Relaxed structures from a DFT study of the gas-phase protolysis HfF3I + HI → HfF2I2 + HF

They can include metastable forms and fragments. Learned potentials proposed many of the starting structures.

A free molecule (2 F, 1 Hf and 2 I atoms, singlet), relaxed in ωB97X-D3(BJ):
5
pbc="F F F"
Hf 0.089 0.133 -0.015
F -0.38 1.654 -1.03
F 1.763 0.469 0.789
I 0.271 -1.984 -1.618
I -1.742 -0.272 1.873

The products' complex (3 F, 1 H, 1 Hf and 2 I atoms, singlet), relaxed in ωB97X-D3(BJ):
7
pbc="F F F"
Hf -0.09 0.374 0.555
F -0.474 -0.604 -1.638
F -0.973 1.785 -0.34
F 0.432 1.241 2.142
I -1.692 -1.562 1.469
I 2.386 -0.372 -0.327
H 0.412 -0.863 -1.861
